LiTlRuCl6 (P312) by r2SCAN+rVV10 shifted to the HSE06 gap -> long-wavelength limit of the optical refractive index n_∞ 2.28, high-frequency dielectric constant 5.19, real refractive index (589 nm) 2.60, Δn (long-wavelength limit) 0.018, birefringence (λ = 589 nm) 1.435, direct absorption edge (α = 1 μm⁻¹) 1.51 eV
K5La4Si4O16F (I-4) by r2SCAN shifted to the HSE06 gap -> long-wavelength limit of the optical refractive index n_∞ 1.72, high-frequency dielectric constant 2.97, real refractive index (589 nm) 1.74, Δn (long-wavelength limit) 0.012, birefringence (λ = 589 nm) 0.012, Abbe value 60
tetragonal ZrOS (P4/nmm) by r2SCAN shifted to the HSE06 gap -> long-wavelength limit of the optical refractive index n_∞ 2.94, high-frequency dielectric constant 8.64, real refractive index (589 nm) 3.20, Δn (long-wavelength limit) 0.046, birefringence (λ = 589 nm) 0.106, direct absorption edge (α = 1 μm⁻¹) 2.44 eV
AgCrP2S6 (P2/c) by r2SCAN+rVV10 shifted to the HSE06 gap -> long-wavelength limit of the optical refractive index n_∞ 2.69, high-frequency dielectric constant 7.24, real refractive index (589 nm) 3.07, Δn (long-wavelength limit) 0.438, birefringence (λ = 589 nm) 0.749, direct absorption edge (α = 1 μm⁻¹) 2.37 eV